Calculated properties

When BeCo4Mn2Si in P4/mmm is calculated with DFT (PBE), the volume is 10.6 Å³ per atom.